## Ru (0001), bare, reaction Ta(NtBu)(NMe2)3 → C10H26N4Ta* + H* (by C-H scission; Ta(NtBu)(NMe2)3 = (tert-butylimido)tris(dimethylamido)tantalum) at a full inhibitor layer of (dimethylamino)trimethylsilane (bound by SiMe3(NMe2) → SiC5H14N* + ½ H2; 1.9 per nm²), surface cell area 1.57 nm²
r2SCAN+rVV10 results
remark: an unconfirmed saddle; the inhibitors move aside, over an unknown barrier
reacting C-H distance at the transition state: 1.60 Å
reacting H-Ru distance at the transition state: 1.70 Å
reacting C-Ru distance at the transition state: 2.39 Å

## W (110), bare, reaction HfCp(NMe2)3 → C11H22HfN3* + H* (by C-H scission; HfCp(NMe2)3 = (cyclopentadienyl)tris(dimethylamido)hafnium) at a full inhibitor layer of trichloro(propyl)silane (bound by Si(nPr)Cl3 → SiC3H7* + 3 Cl*; 1.3 per nm²), less one molecule per cell,, surface cell area 1.48 nm²
r2SCAN+rVV10 results
remark: an unconfirmed saddle; the inhibitors move aside, over an unknown barrier
reacting C-H distance at the transition state: 1.44 Å
reacting H-W distance at the transition state: 1.84 Å
reacting C-W distance at the transition state: 2.49 Å

## Cu (111), bare, reaction Hf(NMe2)4 → C8H23HfN4* + H* (by C-H scission; Hf(NMe2)4 = tetrakis(dimethylamido)hafnium) at a full inhibitor layer of HCOOH (bound by HCOOH → CHO2* + ½ H2; 6.7 per nm²), surface cell area 1.48 nm²
r2SCAN+rVV10 results
remark: an unconfirmed saddle; the inhibitors move aside, over an unknown barrier
reacting C-H distance at the transition state: 1.44 Å
reacting H-Cu distance at the transition state: 1.81 Å
reacting C-Cu distance at the transition state: 3.25 Å

## Mo (110), bare, reaction Hf(NMe2)4 → C8H23HfN4* + H* (by C-H scission; Hf(NMe2)4 = tetrakis(dimethylamido)hafnium) at a full inhibitor layer of 3-hexyne (bound by hexyne → C6H9* + ½ H2; 3.3 per nm²), less one molecule per cell,, surface cell area 1.54 nm²
r2SCAN+rVV10 results
reacting C-H distance at the transition state: 1.58 Å
reacting H-Mo distance at the transition state: 1.82 Å
reacting C-Mo distance at the transition state: 2.29 Å